Formula, Space group, System, Method, Remark, Result
cubic yttrium(III) oxide, Ia-3, "Cl at the O position neighboring an O vacancy, in the lowest form on its migration path", DFT-HSE06, a rival form or path lies close; not checked against measurements, "relaxation volume at charge +1, Fermi level at the top of the valence band 14.2 Å^3; relaxation volume ΔV_rel of the +1 charge state, Fermi energy at the conduction band edge 18.9 Å^3"
"InMe3 adsorbed on AlN(10-10), with one F on each top Al and one H on each top N", -, "coverage 1.08 per nm², intact", RPBE-D3//r2SCAN+rVV10, not checked against measurements, "electronic adsorption energy ΔE_ads, exothermic negative -0.61 eV"
reactant complex of the gas-phase abstraction Sc(MeCp)3 + OH → Sc(cyclo[C(CH2)CHCHCHCH])(MeCp)2 + H2O, -, doublet, ωB97X-D3(BJ), -, "entropy with respect to the infinitely separated reactants (298 K, 1 bar) -121.9 J/(mol K); r_Sc–O (extra reactant–reactant bond) 1.95 Å; bond order (Mayer) of the additional Sc···O bonding interaction between the reactants 1.03; net Hirshfeld charge on the first reactant moiety 0.30 e; net spin population (α − β) on the first reactant moiety 1.00"
TaCl5 adsorbed on Al-terminated Al3Ta(110) precovered with 17.2 Al per nm², -, 1.4 nm² cell, rev-vdW-DF2, this method missed its lab check on clean surfaces; an adsorbed state may be short-lived, adsorbate binding energy (negative = attractive) -1.04 eV; coverage-induced change in adsorption energy from the clean surface (positive if weaker) 1.26 eV
α-cristobalite SiO2(101) with 4.9 single silanols per nm², -, "band of the C-C stretch of CH bonded to two C and Hf (the lower in wavenumber of 2 such; one mode per cell) at the reacting site after the step O-Hf(C5H5)(NMe2)(OH)* + H2O → O-Hf(C5H5)(OH)2* + HNMe2 (earlier: HfCp(NMe2)3 binds at O-H and loses NMe2 as HNMe2, then H2O replaces the grafted group's NMe2 with OH, releasing HNMe2), 1.6 nm² cell", DFT-PBEsol, "not checked against measurements; the product may have lower forms; rough, from few k-points", in-plane IR intensity per cell (x + y) 0.2 km/mol
chlorine-passivated Si(111) surface with one Cl per outermost Si atom, -, "reacted Si2H6 (split into SiH3 (on Si) and ClH3Si (with Cl from the slab, with no bond to the surface)), coverage 0.87 per nm²", r2SCAN on r2SCAN+rVV10 geometries, other products may be lower, ΔVL on adsorption with respect to the adsorbate-free substrate -0.21 eV
"GaN(10-10) terminated with one F per top Ga and one H per top N, after adsorption of 1.0 HF per nm²", -, "removal of one surface atom as NH3(g), 0.99 nm² cell", RPBE//r2SCAN+rVV10, not checked against measurements; an upper bound, "minimum removal energy over the sites sampled, any ligands coming from the surface 1.95 eV"
interstitial O in amorphous In-Ga-Zn oxide (In:Ga:Zn = 1:4:1), -, -, HISS, a learned potential made the glass; not checked against measurements; it may sooner change its charge at most sites; a lower hop is often missed, "standard deviation over sites of the lowest single-hop barrier (charge 0, the O-O bond passes to another pair of O) 0.30 eV"
hydroxylated (-111) surface of monoclinic HfO2 with 2.3 terminal OH/nm² and 2.3 bridging OH/nm², -, "band of the bend of OH bonded to two Hf (mixed with the bend of SiH bonded to Hf and two O; the 2nd highest in wavenumber of 4 such; one mode per cell) at the reacting site after the step O-H* + SiH3(NSi2H6) → O-SiH3* + disilazane, 1.3 nm² cell", DFT-PBEsol, not checked against measurements; the product may have lower forms, "integrated IR absorption intensity per cell, polarised along the surface normal 2.0 km/mol"
"bare CoSi2(111), ending in a Si-Co-Si trilayer", -, "ordered monolayer of the amine C6H7N (R-NH2 → RNH2*, R = phenyl), 3.28 molecules per nm², 2 per cell", r2SCAN+rVV10 on rev-vdW-DF2 geometries, this kind of calculation missed its lab check; such changes were mostly too negative; not every molecule is bonded to the surface, coating-induced work function change -1.70 eV
vanadium mononitride (VN), P-6m2, "vacancy-assisted Ag migration, on V's site, paired with a vacancy of V", RPBE on r2SCAN geometries, not checked against measurements; a structure wasn't relaxed in its final electronic state; activation energies built on it missed their lab check, "activation energy for migration within the (001) plane 2.58 eV; upper bound on the 3D migration barrier 2.75 eV; highest transition-state energy among the impurity hops, referenced to the ground-state impurity–vacancy complex 1.57 eV"
post-reaction complex of the ligand exchange GaH2(CH3) + AlH3 → GaH3 + AlH2(CH3) in the gas phase, -, singlet, ωB97X-D3(BJ), -, distance between the Al and C atoms that become bonded in the reaction 1.94 Å; Al–C Mayer BO (bond made in the reaction) 1.10